| Compound | Symmetry | System | Theory | Computed electronic band gap [eV] |
|---|---|---|---|---|
| SrAuCuGe2 | I-4m2 | - | HSE06 | 0.00 |
| WOBr₃ | C2/m | -2% uniaxial strain along [100] | OFR2 | 0.00 |
| K₂AuCuS₂ | C2/m | - | DD-RSH-CAM | 3.48 |
| Ba₂Au₂Sn | Immm | -1.5% biaxial strain in the (100) plane | r2SCAN | 0.00 |